Simulation summary

r2SCAN run on SrCa2O3 (Immm) finished: net magnetic moment = 0.0 μB per atom
r2SCAN run on NaPd4Zn8 (I4/mmm) finished: net magnetic moment = 0.0 μB per atom
r2SCAN run on In (I4/mmm, tetragonal) finished: net magnetic moment = 0.0 μB per atom
r2SCAN run on Hf2NiAl3 (R-3m, rhombohedral) finished: net magnetic moment = 0.0 μB per atom
r2SCAN run on Sc3Ni2Si3 (Cmcm, orthorhombic) finished: net magnetic moment = 0.0 μB per atom
r²SCAN+rVV10 run on ZnTe finished: net magnetic moment = 0.0 μB per atom
PBEsol run on Sr2PdSn6 (Cmce, orthorhombic) finished: net magnetic moment = 0.0 μB per atom
r2SCAN run on Cr2B (Fddd, orthorhombic) finished: net magnetic moment = 0.0 μB per atom
r2SCAN run on Li3Au3Sn2 (P-4m2, tetragonal) finished: net magnetic moment = 0.0 μB per atom
r2SCAN run on BaCuScTe3 (Cmcm, orthorhombic) finished: net magnetic moment = 0.0 μB per atom
r2SCAN run on B2 RhGa finished: net magnetic moment = 0.0 μB per atom
r2SCAN run on CaZn2Al4 (Cmmm, orthorhombic) finished: net magnetic moment = 0.0 μB per atom
r2SCAN run on K3AlO3 (C2/m, monoclinic) finished: net magnetic moment = 0.0 μB per atom
PBEsol run on Ta3VC4 (Pm-3m, cubic) finished: net magnetic moment = 0.0 μB per atom
r2SCAN run on YSc3O6 (P21/m, monoclinic) finished: net magnetic moment = 0.0 μB per atom
PBEsol run on Hf9W4B (P63/mmc, hexagonal) finished: net magnetic moment = 0.0 μB per atom
r²SCAN+rVV10 run on Y3HgTe2 (P-3m1) finished: net magnetic moment = 0.0 μB per atom
r2SCAN run on MgCN2 (R-3m, rhombohedral) finished: net magnetic moment = 0.0 μB per atom
r²SCAN+rVV10 run on K3HSe2O8 (C2/c, monoclinic) finished: net magnetic moment = 0.0 μB per atom
r2SCAN run on YRh2Si (P63/mmc) finished: net magnetic moment = 0.0 μB per atom
r²SCAN+rVV10 run on Ta3In (P4/mmm) finished: net magnetic moment = 0.0 μB per atom
HSEsol run on Ag2GaAlS4 (I-4) finished: net magnetic moment = 0.0 μB per atom
r2SCAN run on Sc2Pd3 (Cmcm, orthorhombic) finished: net magnetic moment = 0.0 μB per atom
r2SCAN run on Ba2InSbO6 (Fm-3m) finished: net magnetic moment = 0.0 μB per atom
r2SCAN run on Ti2GaN (P63/mmc, hexagonal) finished: net magnetic moment = 0.0 μB per atom
r2SCAN run on ZrCuSi2 (P4/nmm, tetragonal) finished: net magnetic moment = 0.0 μB per atom
r2SCAN run on MgZrO3 (R3c, rhombohedral) finished: net magnetic moment = 0.0 μB per atom
r²SCAN+rVV10 run on SrAl2S4 (Cccm, orthorhombic) finished: net magnetic moment = 0.0 μB per atom
r2SCAN run on CaPtGa (P213, cubic) finished: net magnetic moment = 0.0 μB per atom
r2SCAN run on Li2SrZn4 (I4/mmm) finished: net magnetic moment = 0.0 μB per atom
r2SCAN run on CrTiN2 (R-3m, rhombohedral) finished: net magnetic moment = 0.5 μB per atom
r2SCAN run on LiPd4Cd8 (I4/mmm) finished: net magnetic moment = 0.0 μB per atom